We ran LAK ΔSCF on r2SCAN geometries on an O atom (bonded to 1 Ti at 1.85 Å and 2 Zr at 2.11 to 2.29 Å; 1.1 Å from the defect's centre; 2.0 Å into the monoclinic ZrO2(010) from the electrode's outer plane) at an O vacancy (2.0 Å into the monoclinic ZrO2(010) from the electrode's outer plane) in a stack of metal-insulator-metal stack of monoclinic (010) ZrO₂ with (001) TiN electrodes and an additional oxygen dose of 5.5 × 10¹⁴ atoms/cm² (remark: atoms' shifts narrowly missed their lab check; one small model of the interface; includes a wider rearrangement of the stack; atoms move off their sites; the defect has rebonded away from its first site; the shift's zero is unsure by a few tenths of an eV) and found that its O 1s core-level shift relative to the mean binding energy 3 to 5.5 Å from the metal in defect-free monoclinic ZrO₂(010) is -0.42 eV. We ran DFT (LDA) on polar orthorhombic (Pca21) Hf0.5Zr0.5O2 with Al on 12.5% of the cation sites, Si on 6.25% of the cation sites and compensating vacancies on 3.12% of the O sites (stress-free, one quasi-random Hf13Zr13Al4Si2O62 cell, single domain, axis 1 the long one and 3 along the polarization as counted from fluorite) (remark: not checked against measurements; functionals disagree widely) and found that its substrate-clamped piezoelectric response d33,f along c is -2.74 pm/V. We ran HSE06 on r2SCAN geometries on an In atom (with a share of the trapped electrons; neighbours O at 2.16, 2.17, 2.26 and 2.27 Å; nearest metal In at 2.79 Å; 3.98 Å from the defect) at interstitial H (charge -1; as a hydroxyl; nearest metals Zn at 2.4 Å, Zn at 2.5 Å, In at 2.8 Å, In at 2.9 Å and In at 2.9 Å) in amorphous indium gallium zinc oxide with an atomic ratio of In:Ga:Zn = 2:2:1 (remark: such values missed their lab check, which had only other elements; a learned potential made the glass; metals trap two of the electrons, and in HSE06 such forms are almost never as stable as charge +1; includes a lasting rearrangement of the glass; the sign means little, as η is near 1) and found that its nuclear quadrupole interaction constant C_Q(¹¹⁵In) is -288 MHz and its asymmetry ηQ of the quadrupole coupling tensor is 0.92. When the gas-phase reaction GeCl3(OH) → GeCl3 + OH is calculated with a collision-limit estimate on ωB97M-V//PBE0-D3(BJ) (remark: not checked against measurements), the log10(k∞,max/s⁻¹) at 200 °C is -26.6, the log10(k∞,max/s⁻¹) at 300 °C is -18.9 and the log10(k∞,max/s⁻¹) at 400 °C is -13.5. We ran HSE06-D3//r2SCAN+rVV10 on clean Si₀.₅Ge₀.₅(100)-p(2×2) with buckled dimers and adsorbed SiH₂I₂ (coverage 0.82 per nm², reacted: split into SiH2I (on Ge and Si) and I (on Si), 1 I-Si bond opened) (remark: the same calculation in r2SCAN+rVV10 missed its lab check; one random arrangement of the alloy; other products may be lower) and found that its energy of reactive adsorption from the gas phase, negative for exothermic adsorption is -3.06 eV. We ran optB88-vdW//rev-vdW-DF2 on the reaction NbCl5* + H* → NbCl4* + HCl* on Si-terminated NbSi2(10-12) (remark: this method puts whole depositions too far uphill) and found that its energy of reaction with all species adsorbed separately is 1.02 eV. When Si(SiH₃)₃-Cl + H2O (aqueous Si-Cl cleavage assisted by NH₃, cluster model of halogen-etched Si) (explicit solvation by 3 further H2O, 1 mol dm⁻³ etchant, by an associative mechanism) is calculated with PBE0-D3(BJ)/SMD//B3LYP-D4 (remark: this method missed its lab check; in ωB97M-V/SMD it lies below a neighboring minimum, so is no barrier from that side), the G(TS2) − ΣG(isolated reactants) for Si–Cl bond breaking with 2 H transfers at 25 °C is 14.3 kJ/mol. We ran r2SCAN+rVV10 on a surface F atom (bonded to Al; accepting an H bond from Br; 0.4 Å above the adsorbate-free surface's top heavy atom) beside intact adsorbed HBr on am-Al₂O₃ with a surface F concentration of 7.2 at./nm² (coverage 0.90 × 10¹⁴ cm⁻²) (remark: one small patch, and a learned potential made the glass; the surface is metastable, as it has a lower form; a bond of the surface opens) and found that its r(F-Al) is 1.70 angstrom and its d(H···A) of the H-bond accepted from Br is 1.57 angstrom. When interstitial N at the Σ3 (112)[1-10] STGB in CsCl-structured RuAl (solute coverage 1.15 atoms/nm²) is calculated with DFT-r2SCAN, the minimum N-Al internuclear distance is 1.96 angstrom, the minimum N-Ru internuclear distance is 1.99 angstrom, the Q_Bader of solute N is -1.64 e and the additional expansion perpendicular to the boundary plane vs. the clean boundary is 0.06 angstrom. When MoOCl4 adsorbed on Si(100)-(2×1) with two H per dimer, one on each dimer atom (surface cell area 1.18 nm²) is calculated with optB88-vdW//r2SCAN+rVV10 (remark: not checked against measurements; an electron probably moves on adsorption), the molecular E_ads, negative for exothermic adsorption is -0.92 eV. We ran r2SCAN+rVV10 on the reaction Si-N + NH3 → Si-NH2 + H-N of one molecule with one Si-N bond in hydrogenated amorphous silicon carbonitride (SiCN:H) with 21% H (modelled as Si46N32C26H28) (mean over 3 typical bonds) (remark: barely checked against measurements; the glass is a bond-switching model; this glass's gap and easiest reactions may be those of defects; probably about 0.2 eV too low, to judge by coupled cluster on molecules; many such bonds gave no path; at some sites the attacked bond doesn't fully break; at some sites the search may have missed a lower form; at some sites a higher saddle may lie on the way) and found that its ETS (vs. free gas + empty glass) is 2.59 eV. We ran rev-vdW-DF2 on Mo(321) with adsorbed CH₂NH and found that its zero-point energy change on adsorption (ΔZPE) is 0.01 eV, its q_Bader(ads) is -0.88 e, its ΔΦ (after minus before adsorption) at one adsorbate per 1.11 nm² is -0.41 eV and its highest-frequency harmonic mode of the adsorbate is 3342 cm-1. We ran r2SCAN+rVV10//rev-vdW-DF2 on the CH₃CO* → CH₃C* + O* step on an Rh(111) surface pre-dosed with 6.0 CH₃C per nm² (supercell area of 1.01 nm²) (remark: not checked against measurements; the slab's lower magnetic state isn't used) and found that its energy of reaction with all species adsorbed separately is -0.04 eV. We ran DFT-r2SCAN on ordinary oxygen site in the vicinity of the interface of amorphous Al₂O₃ on amorphous In₃GaZn₂O₈ (0.4 Å into the amorphous Al2O3 from interface 1, total charge +1, reaction: O-H → H on another O, sought towards the channel's middle) (remark: one path at one site in one model; only H's modes are counted, with one too many at the saddle; not checked against measurements) and found that its zero-point energy contribution to the forward reaction barrier for hydrogen (¹H) is -0.112 eV, its zero-point energy correction to the forward activation energy, with deuterium is -0.080 eV, its ΔE_ZPE,rev (H) is -0.131 eV, its ΔZPE‡_rev (D) is -0.092 eV, its zero-point vibrational energy (ZPVE) correction to the energy of reaction, with H is 0.018 eV and its change in reaction energy due to zero-point energy, deuterated is 0.013 eV. When gaseous Ru(iPrCp) (name: (isopropylcyclopentadienyl)ruthenium) is calculated with r2SCAN-D4//ωB97X-D3(BJ), the electronic energy difference E(quartet) − E(doublet) is 0.33 eV. When the reaction CH₃CHCH₂(a) → CH₂CHCH₂(a) + H(a) on PtSi(011), Si termination, b < a < c axis convention is calculated with harmonic transition-state theory on rev-vdW-DF2 (remark: this method missed its lab check on barriers; no saddle, as the path falls straight to the products), the decadic logarithm of the forward rate coefficient in s⁻¹ at 200 °C is 2.1, the decadic logarithm of the forward rate coefficient in s⁻¹ at 300 °C is 4.0, the decadic logarithm of the forward rate coefficient in s⁻¹ at 400 °C is 5.3, the log10 of the backward rate constant in site⁻¹ s⁻¹ at 300 °C and unit coverages is 3.2 and the reactive sticking coefficient at 300 °C (log10) is -0.1. We ran RPBE on diffusion of the Si vacancy along the coincidence interface of C54 TiSi2(001) with bcc Ta(110) (matched at 6:15 surface cells, rotated by 10.7°, Ta strained by 1.6% and 0.2%, with a the shortest axis and c the longest) (remark: the same calculation in r2SCAN missed its lab check; an idealized interface) and found that its migration barrier along [110] is 1.65 eV, its Ea for in-plane migration perpendicular to [110] is 1.65 eV, its migration barrier along the easiest direction, referenced to bulk is 1.24 eV and its migration barrier in the easiest direction minus the bulk's, plus the segregation energy is -0.57 eV. We ran rev-vdW-DF2 on an adlayer of chd on Ru/Si-terminated CsCl-type RuSi(110) (1.7 nm² cell, chd: 1,3-cyclohexadiene) (remark: not checked against measurements) and found that its average E_ads at 0.6 adsorbates/nm², negative for exothermic adsorption is -1.52 eV, its average E_ads at 1.2 adsorbates/nm², negative for exothermic adsorption is -1.47 eV, its average E_ads at 1.8 adsorbates/nm², negative for exothermic adsorption is -1.32 eV and its average E_ads at 2.4 adsorbates/nm², negative for exothermic adsorption is -1.19 eV. We ran r2SCAN+rVV10 on a neutral Ge atom on Si's site in clean Si(001)-2×1, with its top layer of P (2.36 nm² cell) and found that its mean Ge–host bond distance with Ge in the 2nd atomic layer is 2.43 angstrom, its mean length of the Ge atom's bonds to the host (in the third atomic layer (between the dimer rows)) is 2.44 Å, its mean length of the Ge atom's bonds to the host (in the third atomic layer (under a dimer row)) is 2.34 Å, its mean length of the Ge atom's bonds to the host (in the fourth atomic layer (between the dimer rows)) is 2.42 Å, its mean length of the Ge atom's bonds to the host (in the fourth atomic layer (under a dimer row)) is 2.35 Å and its mean Ge-host bond distance (Ge in the 6th atomic layer) is 2.39 angstrom. When a Zn atom (bonded to 4 O; 2.65 Å from the defect) at an O vacancy holding two H (charge +2; as one H on metal and a hydroxyl; the missing O was bonded to 2 In, 1 Ga and 1 Zn; nearest metals Ga at 1.7 Å, Zn at 2.0 Å, In at 2.6 Å, In at 2.9 Å and Ga at 3.1 Å) in low-density a-InGaZnO₄ model with ρ = 5.53 g·cm⁻³ is calculated with DFT-r2SCAN (remark: not checked against measurements; a learned potential made the glass; without the cell's charged background, about 0.2 eV higher per unit of positive charge; with the core hole its sign may differ), the initial-state ΔBE(Zn 1s) vs. the Zn mean in the defect-free film is -0.30 eV and the Zn 1s BE shift (initial state only, same atom, defective minus pristine) is 0.21 eV. We ran HSE06 on r2SCAN geometries on a Ga atom (bonded to 5 O at 1.84 to 2.27 Å) in amorphous indium gallium zinc oxide with an atomic ratio of In:Ga:Zn = 2:1:1 (defect-free quenched configuration #3) (remark: such values missed their lab check; a learned potential made the glass) and found that its nuclear quadrupole coupling constant C_Q of ⁷¹Ga is 12.2 MHz. When rutile TiO2 ((110) film at -0.5% biaxial strain, space group Imma) is calculated with r2SCAN+rVV10 (remark: not checked against measurements; its symmetry isn't settled), the normalised weight w_O at the valence band edge is 0.97 and the fraction of Ti character at the bottom of the conduction band is 0.96. When the reaction H* + H* → H2(g) (recombinative desorption) at neighbouring atoms of two dimers in one row (Si-H and Si-H) on otherwise clean Si(001)-2×1 with one Ga atom as the first atom's dimer partner (2.36 nm² supercell) is calculated with RPBE//r2SCAN+rVV10 (remark: not checked against measurements; a bare dimer is flat rather than buckled in some state; includes a rearrangement after desorption), the energy required to desorb the gaseous product is -0.25 eV. When an H atom (neighbours Zn at 1.68 Å (which has 4 O), Ga at 1.99 Å (4 O); nearest O at 2.15 and 2.41 Å) with the most spin in its sphere at interstitial H (charge 0; as H on metal; nearest metals Zn at 1.7 Å, Ga at 2.0 Å, In at 2.9 Å, In at 3.0 Å and Ga at 3.2 Å) in amorphous indium gallium zinc oxide with an atomic ratio of In:Ga:Zn = 2:1:2 is calculated with LAK on r2SCAN geometries (remark: a learned potential made the glass; the structure isn't a minimum in HSE06; this form is never the stable one in HSE06), the s-projected atomic spin population (PAW sphere) is 0.197 electrons.